DFT results

formula; symmetry; case; functional; remark; result; experimental value
CaCu4As2; P42/mnm; -; OFR2; doubtful: it includes the strain energy of another functional's geometry; E_f -0.39 eV atom⁻¹; -
TcTlCsFCl5; P4mm, No. 99; -; SCAN+rVV10; -; DOS near EF (about ±0.4 eV) 0.856 states/eV per atom; -
Ga2Sb4P5As; P3m1, No. 156; -; PET-OMAD-S (machine-learned potential); -; E_f 0.09 eV atom⁻¹; -
Ga5InPd4; Cm, No. 8; [010]–[100] shear strain: +6.75%; AM05; -; DOS near EF (about ±0.2 eV) 0.291 states/eV per atom; -
Co2Ta; Fd-3m, No. 227; -4.5% uniaxial deformation along [111], cell otherwise fixed; HSE06 hybrid DFT; -; net magnetic moment μ 1.09 μB per atom; -
Ga4SbAs3; Cmc21; -; r2SCAN50; -; computed VBM–CBM gap 3.09 eV; GaAs0.75Sb0.25 (alloy, F-43m): band gap = 1.08 eV (film, 300 K, photoemission)
PdCo5Ge3; Amm2, No. 38; -; MACE-MPA-0 (machine-learned potential); -; bulk modulus K 167 GPa; -
ilmenite-type ZnSiO3; -; +2% (10-10) biaxial strain, out-of-plane dimension fixed; r2SCAN meta-GGA; -; "strain energy 9.898 meV/atom; mean biaxial stress (tension positive) 8.753 GPa"; -
AlAgSe2O8; C2/m, No. 12; pressure: 6 GPa; TPSS; doubtful; mh* (harmonic average over directions) 2.153 m_e; -
Al6Ni5; Immm, No. 71; +2% (001) biaxial strain, out-of-plane dimension fixed; DFT (PBEsol); -; "DOS near EF (about ±0.4 eV) 0.411 states/eV per atom; strain energy 10.89 meV/atom; mean biaxial stress (tension positive) 6.761 GPa"; -
InMgF5; Immm, No. 71; -; DFT (PBEsol); -; "threshold energy for strong absorption (10 per micrometer) 5.154 eV; reflectivity R(λ = 589 nm) 3.990 %; n at 589 nm 1.499; k (589 nm) 0.000; n at 193 nm 1.552; k (193 nm) 0.238"; -
CdBeSe2; I-42d, No. 122; -; HSE06 hybrid DFT; -; "unit cell dimension a 5.720 angstrom; c-axis length 10.81 angstrom; volumetric mass density 5.246 g/cm³; avg. NN distance rNN 2.348 angstrom"; -
C5H9I4Hg2NO2; P1, No. 1; -; r2SCAN+rVV10; -; conduction-band effective mass 1.01 m_e; -
CrLi3O8; I-42m, No. 121; -; RS-DDH; -; net magnetic moment μ 0.08 μB per atom; -
AlAsS4; I-4, No. 82; -; r2SCAN meta-GGA; -; E_f -0.54 eV atom⁻¹; -
L10 PdMn; P4/mmm, No. 123; -; r2SCAN meta-GGA; -; net magnetic moment μ 0.00 μB per atom; -